[ωB97M-V/C-PCM//B3LYP-D4] the aqueous cleavage of the Ge-O bond of GeH2(SiH3)-OH (a cluster model of SiGe) by F⁻, 3 further explicit waters, etchant at 1 mol/L, associative path (remark: this method missed its lab check; the change with temperature is unreliable; rough, as its top isn't a saddle): log10(k_Eyring/s⁻¹) per bond at 80 °C with 1 mol/L etchant = -1.3
[PBEsol + transition-state theory with r2SCAN vibrations] nickel monosilicide (NiSi) (Pnma), Si_i defect (remark: the same calculation in r2SCAN missed its lab check on diffusion in compounds; its lowest form is Si on Ni's site plus Ni interstitial): log₁₀ of the defect's own diffusivity parallel to a (cm²/s, not multiplied by defect concentration) at 300 °C = -15.8
[rev-vdW-DF2] a parallel bilayer of ZrS2 on GaSe sliding from AbbA BcA to AbbA CaB stacking, sites lettered from the bottom, anions in capitals, strained to a common lattice (remark: not checked against measurements; sensitive to the choice of valence shells): interlayer binding energy (in AbbA BcA stacking) = 17.40 meV/Å², sliding barrier (out of AbbA BcA stacking) = 20.88 meV per unit cell, sliding barrier per area (out of AbbA BcA stacking) = 1.743 meV/Å², sliding barrier (out of AbbA CaB stacking) = 5.92 meV per unit cell, peak interlayer shear stress (out of AbbA BcA stacking) = 343 MPa
[PBE0-D3(BJ)/SMD//B3LYP-D4 with 12 explicit outer waters] the aqueous equilibrium [Ge(OH)6]²⁻ + H3PO4 ⇌ [Ge(HPO4)(OH)4]²⁻ + 2 H2O, ligand, in any protonation state: phosphate (remark: not checked against measurements, and ωB97M-V/SMD's mean absolute error on binding constants is 1.8 log units): log10 equilibrium constant (25 °C) = 9.2
[ωB97M-V//ωB97X-D3(BJ)] FeF⁻ formation from gaseous FeF(CO) by electron-induced dipolar dissociation with loss of CO⁺ (remark: not checked against measurements): 0 K thermochemical threshold energy = 13.90 eV
[RPBE//rev-vdW-DF2] CH3N(CH3)CH2C(CH2)O adsorbed on the Cu(111) surface (remark: the same calculation in rev-vdW-DF2 missed its lab check): formation energy referenced to gas-phase CH4, H2O, NH3 and H2 = 7.65 eV
[rev-vdW-DF2//r2SCAN+rVV10] bare NiAl(110) slab, reaction [C6H6N]* + HfCl4 → Cl* + [C6H6N]HfCl3 at a full inhibitor layer of aniline (bound by aniline → C6H6N* + ½ H2; 4.3 per nm²), 0.92 nm² cell (remark: not checked against measurements; a lower path may exist; from a constrained structure, not a true saddle): ETS − E(separated reactants) = 1.70 eV, transition-state energy relative to the adsorbed state = 2.01 eV
[r2SCAN+rVV10//rev-vdW-DF2] cyclo[CH(CH3)CH2CH2CH2CH2] adsorbed on Ir(111) (remark: the same calculation in rev-vdW-DF2 missed its lab check): chemisorption or physisorption energy (negative if bound) = -1.00 eV, formation energy referenced to gas-phase CH4 and H2 = 3.55 eV
[ωB97M-V/SMD//B3LYP-D4] intermediate in the aqueous oxidation of the Si-Si bond of Si(SiH3)3-SiH3 (a cluster model of silicon) by H2O2, 3 further explicit waters, etchant at 1 mol/L, multistep oxidation; at this point: with the bond whole: Wiberg bond index (WBI) for the Si-Si bond to the departing group = 0.94, intrinsic atomic orbital (IAO) charge on the Si center = -0.20 e, IAO partial charge of the leaving silicon atom = 0.53 e
[LDA on r2SCAN+rVV10 geometries] a free-standing (001) film of 6 cation layers cut from antipolar orthorhombic (Pbca) HfO2, indexed on a 10.0 × 5.2 × 5.0 Å cell, with 2 × (O replaced by NH) on each face per 52 Å² cell (remark: not checked against measurements): surface energy γ (mean of both faces, relative to the crystal and free NH3 and H2O at 0 K) = 2.3 J/m2, ΔE vs. bulk m-phase (P21/c) and free NH3 and H2O at 0 K = 661.9 meV per cation, ΔE_bulk of the parent phase relative to the m-phase (P21/c) = 28.9 meV per cation, ΔE_rxn of the bare slab with NH3, evolving H2O, per O exchanged for NH (negative if exothermic) = 0.528 eV
[r2SCAN+rVV10] polar orthorhombic Hf0.5Zr0.5O2 (space group Pca2_1) with 6.25% of the cations replaced by La and 6.25% by P, stress-free, one quasi-random Hf14Zr14La2P2O64 cell, single domain, axis 1 the long one and 3 along the polarization as counted from fluorite (remark: not checked against measurements; the polar phase is strongly distorted; a more distorted form of the stress-free polar phase is lower): C44 = 67 GPa, C55 = 23 GPa, C66 = 60 GPa
[scalar-relativistic Hartree-Fock] isolated system of one neutral carbon atom and one neutral tellurium atom, lowest electronic state found, head-on collision, by centre-of-mass energy (remark: not checked against measurements): minimum interatomic separation R_min in a collision at 1000 eV = 0.4348 Å, minimum interatomic separation R_min in a collision at 3000 eV = 0.2749 Å